When MoFeGa [P-62m, #189] is calculated with r2SCAN, the N_4d(EF) of Mo in states/(eV·Mo atom) is 0.59, the N_3d(EF) of Fe in states/(eV·Fe atom) is 0.54, the N_4s(EF) of Ga in states/(eV·Ga atom) is 0.011 and the N_4p(EF) of Ga in states/(eV·Ga atom) is 0.13.
We ran r2SCAN on CoNi15Ge4 [P4/mmm] and found that its N_3d(EF) of Co in states/(eV·Co atom) is 0.59, its N_3d(EF) of Ni in states/(eV·Ni atom) is 0.63, its N_4s(EF) of Ge in states/(eV·Ge atom) is 0.013 and its N_4p(EF) of Ge in states/(eV·Ge atom) is 0.091.
When Y2Zr3Ni4 [P2_1/c, #14] is calculated with r2SCAN, the N_4d(EF) of Y in states/(eV·Y atom) is 0.77, the N_4d(EF) of Zr in states/(eV·Zr atom) is 1.07 and the N_3d(EF) of Ni in states/(eV·Ni atom) is 0.35.
We ran r2SCAN on Ti2NiZn [Pmma, #51] and found that its N_3d(EF) of Ti in states/(eV·Ti atom) is 0.73, its N_3d(EF) of Ni in states/(eV·Ni atom) is 0.56 and its N_3d(EF) of Zn in states/(eV·Zn atom) is 0.008.
When Ni5AuZn4 [P4/mmm] is calculated with r2SCAN, the N_3d(EF) of Ni in states/(eV·Ni atom) is 0.70, the N_5d(EF) of Au in states/(eV·Au atom) is 0.11 and the N_3d(EF) of Zn in states/(eV·Zn atom) is 0.010.
We ran r2SCAN+rVV10 on Y8SnSb5 [I-4, #82] and found that its N_4d(EF) of Y in states/(eV·Y atom) is 0.82, its N_5s(EF) of Sn in states/(eV·Sn atom) is 0.007, its N_5p(EF) of Sn in states/(eV·Sn atom) is 0.17, its N_5s(EF) of Sb in states/(eV·Sb atom) is 0.006 and its N_5p(EF) of Sb in states/(eV·Sb atom) is 0.12.
When TaRuIrPt [Pmmm, #47] is calculated with r2SCAN, the N_5d(EF) of Ta in states/(eV·Ta atom) is 0.13, the N_4d(EF) of Ru in states/(eV·Ru atom) is 0.58, the N_5d(EF) of Ir in states/(eV·Ir atom) is 0.40 and the N_5d(EF) of Pt in states/(eV·Pt atom) is 0.19.
When Mn3RhS6 [R-3, #148] is calculated with r2SCAN, the N_3d(EF) of Mn in states/(eV·Mn atom) is 0.44, the N_4d(EF) of Rh in states/(eV·Rh atom) is 0.53 and the N_3p(EF) of S in states/(eV·S atom) is 0.33.
We ran r2SCAN on Ti3CSbN [P-3m1, #164] and found that its N_3d(EF) of Ti in states/(eV·Ti atom) is 0.85, its N_2p(EF) of C in states/(eV·C atom) is 0.078, its N_5s(EF) of Sb in states/(eV·Sb atom) is 0.033, its N_5p(EF) of Sb in states/(eV·Sb atom) is 0.36 and its N_2p(EF) of N in states/(eV·N atom) is 0.12.
We ran r2SCAN on YFeBN [P4/nmm] and found that its N_4d(EF) of Y in states/(eV·Y atom) is 0.30, its N_3d(EF) of Fe in states/(eV·Fe atom) is 0.63, its N_2p(EF) of B in states/(eV·B atom) is 0.38 and its N_2p(EF) of N in states/(eV·N atom) is 0.18.
We ran r2SCAN on ZrCu4Ga [F-43m] and found that its N_4d(EF) of Zr in states/(eV·Zr atom) is 1.71, its N_3d(EF) of Cu in states/(eV·Cu atom) is 0.14, its N_4s(EF) of Ga in states/(eV·Ga atom) is 0.067 and its N_4p(EF) of Ga in states/(eV·Ga atom) is 0.15.
When Ti4Ta2Ge3C3 [C2/c] is calculated with r2SCAN, the N_3d(EF) of Ti in states/(eV·Ti atom) is 0.64, the N_5d(EF) of Ta in states/(eV·Ta atom) is 0.51, the N_4s(EF) of Ge in states/(eV·Ge atom) is 0.020, the N_4p(EF) of Ge in states/(eV·Ge atom) is 0.22 and the N_2p(EF) of C in states/(eV·C atom) is 0.055.
When CaLa3Sn2 [Ibam, #72] is calculated with r2SCAN, the N_3d(EF) of Ca in states/(eV·Ca atom) is 0.20, the N_5d(EF) of La in states/(eV·La atom) is 0.46, the N_4f(EF) of La in states/(eV·La atom) is 0.062, the N_5s(EF) of Sn in states/(eV·Sn atom) is 0.009 and the N_5p(EF) of Sn in states/(eV·Sn atom) is 0.16.
When CaMgAg4Al2 [R-3m, #166] is calculated with r2SCAN, the N_3d(EF) of Ca in states/(eV·Ca atom) is 0.48, the N_4d(EF) of Ag in states/(eV·Ag atom) is 0.050 and the N_3p(EF) of Al in states/(eV·Al atom) is 0.59.
We ran r2SCAN on Nd12Re5C15 [P-62m, #189] and found that its N_5d(EF) of Nd in states/(eV·Nd atom) is 0.32, its N_5d(EF) of Re in states/(eV·Re atom) is 0.22 and its N_2p(EF) of C in states/(eV·C atom) is 0.078.
We ran r2SCAN on TiFe6Al5 [C2/m, #12] and found that its N_3d(EF) of Ti in states/(eV·Ti atom) is 0.33, its N_3d(EF) of Fe in states/(eV·Fe atom) is 0.82 and its N_3p(EF) of Al in states/(eV·Al atom) is 0.13.
We ran r2SCAN on PtAg5Au4 [P4/mmm, #123] and found that its N_5d(EF) of Pt in states/(eV·Pt atom) is 0.50, its N_4d(EF) of Ag in states/(eV·Ag atom) is 0.053 and its N_5d(EF) of Au in states/(eV·Au atom) is 0.062.
When YAg3Ga [Pmmn, #59] is calculated with r2SCAN, the N_4d(EF) of Y in states/(eV·Y atom) is 0.82, the N_4d(EF) of Ag in states/(eV·Ag atom) is 0.051, the N_4s(EF) of Ga in states/(eV·Ga atom) is 0.043 and the N_4p(EF) of Ga in states/(eV·Ga atom) is 0.49.
When Pt6ZnBi [P4/mmm, #123] is calculated with r2SCAN, the N_5d(EF) of Pt in states/(eV·Pt atom) is 0.64, the N_3d(EF) of Zn in states/(eV·Zn atom) is 0.002, the N_6s(EF) of Bi in states/(eV·Bi atom) is 0.001 and the N_6p(EF) of Bi in states/(eV·Bi atom) is 0.039.
We ran r2SCAN on Ta4Fe4Si7 [I4/mmm, #139] and found that its N_5d(EF) of Ta in states/(eV·Ta atom) is 0.77, its N_3d(EF) of Fe in states/(eV·Fe atom) is 0.60 and its N_3p(EF) of Si in states/(eV·Si atom) is 0.11.
We ran r2SCAN on BaCoAm2S5 [I4/mcm, #140] and found that its N_5d(EF) of Ba in states/(eV·Ba atom) is 0.062, its N_3d(EF) of Co in states/(eV·Co atom) is 0.36, its N_6d(EF) of Am in states/(eV·Am atom) is 0.093, its N_5f(EF) of Am in states/(eV·Am atom) is 2.40 and its N_3p(EF) of S in states/(eV·S atom) is 0.26.
When Y2GaP [Cmcm] is calculated with r2SCAN, the N_4d(EF) of Y in states/(eV·Y atom) is 0.64, the N_4s(EF) of Ga in states/(eV·Ga atom) is 0.015, the N_4p(EF) of Ga in states/(eV·Ga atom) is 0.24 and the N_3p(EF) of P in states/(eV·P atom) is 0.053.
When CeCo2As2 [I4/mmm, #139] is calculated with r2SCAN, the N_5d(EF) of Ce in states/(eV·Ce atom) is 0.23, the N_4f(EF) of Ce in states/(eV·Ce atom) is 1.57, the N_3d(EF) of Co in states/(eV·Co atom) is 0.41, the N_4s(EF) of As in states/(eV·As atom) is 0.019 and the N_4p(EF) of As in states/(eV·As atom) is 0.19.
We ran r2SCAN on Hf6Fe16Si7 [Fm-3m] and found that its N_5d(EF) of Hf in states/(eV·Hf atom) is 0.67, its N_3d(EF) of Fe in states/(eV·Fe atom) is 0.81 and its N_3p(EF) of Si in states/(eV·Si atom) is 0.16.